Calculated properties

dissociative electron attachment to gas-phase FeH2(CO)2 yielding H⁻ and FeH(CO)2; r²SCAN-D4//ωB97X-D3(BJ) (remark: not checked against measurements; a ground state's spin is unsure); thermochemical threshold energy at 0 K: 2.01 eV
MoCl5 adsorbed on Co(0001) bearing a monolayer H overlayer in fcc hollows, coverage 1.19 per nm², intact; rev-vdW-DF2 (remark: partly dissociated, with a bond stretched by over 18%); shortest bond from adsorbate Cl to surface Co: 2.46 Å
substitutional Mg at the Ni site 2.1 Å below the Al/Ni-terminated NiAl(110) surface; RPBE on rescaled rev-vdW-DF2 geometries (remark: the same calculation in rev-vdW-DF2 missed its lab check on pure metals); substitution energy (Mg taken from solid Mg, Ni returned to ferromagnetic solid Ni): 1.76 eV; segregation energy (from the like site 4.2 Å deep, negative if this site is favored): -0.26 eV
monoclinic HfO2 [#14], interstitial H atom next to C incorporated on the O sublattice, charge +1, on the O site with 3 Hf at 2.04 to 2.14 Å; r2SCAN; Bader charge of O (one atom 2.9 Å from the defect's centre, the lower in value of 2 sorts there): -1.36 e; Bader charge of O (one atom 2.9 Å from the defect's centre, the higher in value of 2 sorts there): -1.29 e; Bader charge of Hf (one atom 3.0 Å from the defect's centre): 2.62 e; Bader charge of Hf (one atom 3.1 Å from the defect's centre): 2.65 e; Bader charge of O (one atom 3.1 Å from the defect's centre): -1.33 e; Bader charge of Hf (one atom 3.2 Å from the defect's centre): 2.65 e
hydroxylated monoclinic ZrO2(-111), with 4.5 bridging OH per nm², carrying the product of O-H* + RuO4 → O-RuO3(OH)*, reaction RuO3(OH)* + H2 → RuHO3* + H2O, 1.33 nm² cell; HSE06-D3(BJ)//r²SCAN+rVV10 (remark: not checked against measurements); activation barrier (from the adsorbed state): 1.03 eV; transition-state energy (relative to the separated reactants): 0.91 eV; reaction energy (from the separated reactants to the adsorbed products): -0.19 eV; reaction energy (from the separated reactants to the separated products): 0.63 eV; reaction energy (from the separated reactants to the separated products, with the surface annealed): 0.08 eV; desorption energy of the gaseous product: 0.82 eV
an isolated pair of neutral Al and In atoms, lowest electronic state found, head-on collision, by centre-of-mass energy; scalar-relativistic PBE0 (remark: not checked against measurements); distance of closest approach (at 1000 eV): 0.531 Å; distance of closest approach (at 3000 eV): 0.3599 Å
Si(100)-(2×1):H with one H per dimer atom, etch step (*O)2(*SiH)SiF + HF(g) → (*O)(*SiH)SiF2 + *OH (HF breaking the Si-O back bond; O inserted in two of its back bonds), 1.18 nm² cell; r²SCAN+rVV10 (remark: this method missed its lab check on barriers); activation barrier (from the adsorbed state): 0.88 eV; transition-state energy (relative to the separated reactants): 0.47 eV; reverse barrier: 1.09 eV
gas-phase dissociative ionization e⁻ + NHMe → CH2=NH⁺ + H + 2 e⁻, parent molecule: methylaminyl radical; CCSD(T)//ωB97X-D3(BJ) (remark: not checked against measurements); thermochemical threshold energy at 0 K: 11.18 eV
Co(acac)2 adsorbed on Co/Si-terminated CoSi(100) precovered with 15.4 Si per nm², 1.56 nm² cell, acac: acetylacetonate; RPBE//rev-vdW-DF2 (remark: the same calculation in rev-vdW-DF2 missed its lab check on clean surfaces; the surface itself rearranges; the layer is metastable); adsorption energy (negative if bound): -0.20 eV; change in adsorption energy from the clean surface (positive if weaker): 0.03 eV
amorphous Al2O3 surface with an OH density of 7.2 nm⁻², MoO2Cl2 adsorbed on a full inhibitor layer of benzenethiol (bound by PhSH + OH* → C6H5S* + H2O; 2.7 per nm²), 1.11 nm² cell; transition-state theory on HSE06-D3(BJ)//r²SCAN+rVV10 (remark: not checked against measurements; one patch of a glass that a learned potential made; the slab has a lower form; with estimated vibrations); Arrhenius activation energy of molecular desorption (400 °C): 1.28 eV; log10 of the rate constant of molecular desorption in s⁻¹ (250 °C): 4.9; log10 of the rate constant of molecular desorption in s⁻¹ (400 °C): 7.7; log10 of the rate constant of molecular desorption in s⁻¹ (550 °C): 9.4
reaction of HF with Ge(GeH3)2(OH)–SiH3 (model compound for SiGe) that cleaves the Ge–Si linkage in aqueous solution, 3 further explicit waters, etchant at 1 mol/L, direct path with no adduct; PBE0-D3(BJ)/SMD//B3LYP-D4 (remark: this method missed its lab check); Gibbs energy of the reactant complex relative to the separated reactants (25 °C): 13.3 kJ/mol; Gibbs energy of the transition state relative to the separated reactants (Ge-F forms, Ge-Si breaks and 2 H transfers, 25 °C): 152.0 kJ/mol; Gibbs energy of the product complex relative to the separated reactants (25 °C): 5.6 kJ/mol
gaseous Mo(MeCp)(CO), name: carbonyl(methylcyclopentadienyl)molybdenum; ωB97M-V//ωB97X-D3(BJ) (remark: a ground state's spin is unsure); vertical ionization energy: 6.49 eV; adiabatic ionization energy: 6.21 eV
gaseous GaBr3(SMe2)⁺, doublet, cation of: tribromo(dimethyl sulfide)gallium; ωB97X-D3(BJ); shortest Ga-Br distance (center to ligand): 2.227 Å; longest Ga-Br distance (center to ligand): 2.371 Å; Ga-S distance: 2.314 Å; smallest Br-Ga-Br angle: 75 degrees; largest Br-Ga-Br angle: 126 degrees; smallest Br-Ga-S angle: 107 degrees
an antiparallel bilayer of SnSe2 midway between AbC AcB and AbC BaC stacking, sites lettered from the bottom, anions in capitals, in an applied vertical field D/ε0, positive upward, atoms held fixed; r²SCAN+rVV10 (remark: not checked against measurements); energy relative to AbC AcB stacking at -2 V/nm: 19.35 meV per unit cell; energy relative to AbC AcB stacking at -1 V/nm: 19.48 meV per unit cell; energy relative to AbC AcB stacking at -0.4 V/nm: 19.55 meV per unit cell; energy relative to AbC AcB stacking at 0 V/nm: 19.60 meV per unit cell; energy relative to AbC AcB stacking at 0.4 V/nm: 19.64 meV per unit cell; energy relative to AbC AcB stacking at 1 V/nm: 19.71 meV per unit cell
organosilicate glass (SiCOH) with two methyl groups to three Si (modelled as Si27C18O45H54), reaction Si-O + NH3 → Si-NH2 + H-O of one molecule with one Si-O bond, at one 1.61 Å bond picked as typical, with the attacked Si bonded to 4 O, and the leaving O to 2 Si at an angle of 145° to the bond, in the product; r²SCAN+rVV10 (remark: the glass is a bond-switching model); distance from the attacked Si to the leaving O: 3.51 Å; distance from the attacked Si to the molecule's N: 1.71 Å; distance from the molecule's N to the transferred H: 1.79 Å; distance from the leaving O to the transferred H: 0.99 Å
amorphous SiO2 surface with an OH density of 4.1 nm⁻², reaction O-H* + HfCp2Me2 → O-Hf(C5H5)2Me* + CH4 (HfCp2Me2 = bis(cyclopentadienyl)dimethylhafnium) at a full inhibitor layer of trimethoxy(propyl)silane (bound by Si(nPr)(OMe)3 + H* → SiC5H13O2* + CH4O; 2.8 per nm²), less one molecule per cell,, 1.45 nm² cell, gas at 10 Pa; transition-state theory on r²SCAN+rVV10 (remark: not checked against measurements; one patch of a glass that a learned potential made; the slab has a lower form; with estimated vibrations); log10 of the net rate per site in s⁻¹, ignoring competing reactions (150 °C): -4.5; log10 of the net rate per site in s⁻¹, ignoring competing reactions (250 °C): -4.2; log10 of the net rate per site in s⁻¹, ignoring competing reactions (350 °C): -4.0
the aqueous conversion of [VO(OH)3] (tetrahedral, singlet) to [VO(OH)3(H2O)] (trigonal bipyramidal, singlet), balanced by liquid water; ωB97M-V/SMD//B3LYP-D4 with no outer waters (remark: not checked against measurements); standard Gibbs energy change at 25 °C: 16.4 kJ/mol
C [#227], recoiling C atom, bonded to 4 C, 184-atom cell at 0 K, kicked along [-0.04 -0.73 1], 35° from pointing at a bonded neighbour, on a line that passes 0.4 Å from the C atom 2.5 Å ahead, one trajectory after a recoil of 27.1 eV; r2SCAN (remark: not checked against measurements); energy stored in the relaxed damage: 7.43 eV
aqueous-phase ligand exchange [Zn(H2O)6]²⁺ + CHN4⁻ → [Zn(CHN4)(H2O)5]⁺ + H2O, ligand, in any protonation state: tetrazolate; r²SCAN-D4/SMD//B3LYP-D4 with no outer waters (remark: the same calculation in ωB97M-V/SMD missed its lab check; the method's mean absolute error on like measurements is 8.8 log units); log10 of the binding constant at 25 °C: 5.1
gaseous SiMe3(NiPr2), name: (diisopropylamino)trimethylsilane; B2GP-PLYP-D3(BJ)//ωB97X-D3(BJ) (remark: not checked against measurements); vertical ionization energy: 7.63 eV; adiabatic ionization energy: 7.22 eV
the aqueous cleavage of the Si-F bond of Si(OSiH3)3-F (a cluster model of fluorinated SiO2) by NH3, 3 further explicit waters, etchant at 1 mol/L, associative path; LC-ωPBE-D3(BJ)/SMD//B3LYP-D4 (remark: this method missed its lab check; the change with temperature is unreliable); log10 of the Eyring rate per bond in s⁻¹ (80 °C, 1 mol/L of etchant): -2.2
Ir [Fm-3m], free-standing 0.43 nm diameter [100] nanowire, 4 atoms per repeat, 300 K, current along the wire; RPBE on rescaled r²SCAN geometries (remark: not checked against measurements); ballistic conductance: 2.78 G₀; ballistic conductance per cross-sectional area: 1.42 ×10¹⁵ S/m²; ratio to the bulk's ballistic conductance per area: 0.709; ratio to the bulk's conductivity (at the same constant relaxation time): 0.328; share of the ballistic conductance in the majority spin channel: 36 %
subsurface interstitial O under the Al-terminated γ-TiAl(110) surface, indices of the four-atom cell, 1.5 O atoms/nm², most stable site up to 2.15 Å deep; r²SCAN+rVV10 on rescaled rev-vdW-DF2 geometries (remark: the same calculation in rev-vdW-DF2 missed its lab check on pure metals; the slab may have a lower magnetic state); absorption energy (O taken from gaseous H2O minus H2, negative if exothermic): -1.41 eV; energy relative to O on the surface: 0.65 eV
adsorbate-free W(110), C atom (in C2H6N; bonded to 3 H and N; one of 2 alike) of the adsorbed product of the step SiMe3(NMe2) → SiMe3* + NMe2*, coverage 0.88 per nm²; PBEsol ΔSCF on r²SCAN+rVV10 geometries (remark: not checked against measurements; the product may have lower forms); core-level C 1s binding-energy shift (relative to C bonded to 3 H and N in gaseous SiMe3(NMe2), after adding the adsorbate-free surface's work function): -0.96 eV